Computed values

crystal, space group, system, theory, remark, result
NiAs-type cobalt(II) sulfide(112̄0) surface, P6₃/mmc, "top layer CoS, then CoS", r2SCAN, -, surface energy 0.81 J/m2
Y2Co3Si5, C2/c, "(12-1) surface, ending in Y2Co3Si5 over Y2Co3Si5", r2SCAN, -, surface energy 1.80 J/m2
Cu2InAlSe4, I-4, "(101) surface, ending in Cu over Se and Cu, from the bulk band edges", r2SCAN, -, ionization potential 5.14 eV
Ca₇Bi₃O₂, Cmmm, -, r2SCAN+rVV10, -, calculated layer band gap 0.00 eV
Zr₃Cu₄Si₂(101̄0) surface, P6̄2m, "top layer ZrCu₂, then Cu and, on the other side, top layer Cu, then Si", r2SCAN, -, mean surface energy 2.16 J/m²; mean tensile surface stress averaged over directions 1.2 N/m
YbCuGa₃(112) surface, C2/m, "top layer Cu, then Ga", r2SCAN, -, outer atoms move out from slab middle (Cu) -0.26 Å
HfTeS₄, C2/m, -, r2SCAN+rVV10, -, energy above hull 72 meV/atom; cohesive energy 4.44 eV/atom; density 5.08 g/cm³; formation energy with spin-orbit coupling -0.848 eV/atom
barium thiosilicate(001) surface, Pnma, "top layer Ba, then 2 S, BaS₂, Si, Si and BaS, from the bulk band edges", r2SCAN+rVV10, -, ionization potential 4.76 eV
zircon-type ScVO4, I41/amd, Cl on O's site, r2SCAN with HSE06 band edges, further charges may be stable, zero phonon line (hole capture at charge 0) 3.13 eV; relaxation energy (hole capture at charge 0) 1.01 eV; mean phonon energy (hole capture at charge 0) 81 meV; lower bound on the Huang Rhys factor (hole capture at charge 0) 12.5; classical barrier to nonradiative capture (hole capture at charge 0) 1.11 eV; emission peak if radiative (hole capture at charge 0) 2.12 eV
zinc aluminate spinel(100) surface, -, "top layer half a layer of Zn, then 2 O, from the bulk band edges", HSE06, -, ionization potential 7.33 eV
tetragonal Nb₅Ge₃, -, dilute-limit As incorporation, r2SCAN, it replaces Ge, heat of solution at saturation 0.05 eV; change of volume -0.6 Å³ per solute atom
ordered CuGaTe₀.₅S₁.₅, C2, "F(S), 4c site (0.25, 0.28, 0.75)", r2SCAN with HSE06 band edges, -, transition level above valence band (+1/-1) 1.22 eV; transition level below conduction band (+1/-1) 0.55 eV
lanthanum oxytelluride, I4/mmm, V(O), r2SCAN with HSE06 band edges, further charges may be stable, transition level above valence band (+2/+1) 0.94 eV; transition level below conduction band (+2/+1) 1.84 eV; transition level above valence band (+1/0) 2.06 eV; transition level below conduction band (+1/0) 0.72 eV
Cd₂AsCl₂, P2₁/c, "Se(Cl), on the 4e position, fractional coordinates 0.42, 0.2, 0.92", r2SCAN+rVV10 with HSE06 band edges, -, transition level above valence band (0/-1) 0.03 eV; transition level below conduction band (0/-1) 1.88 eV
ordered Cd₀.₅Zn₀.₅Se(010) surface, Pmn2₁, "top layer CdSe, then CdSe, from the bulk band edges", r2SCAN+rVV10, -, ionization potential 5.84 eV
Li₂CoSnS₄(010) surface, Pc, "top layer S, then LiCoS", r2SCAN, -, calculated gap at face 1.30 eV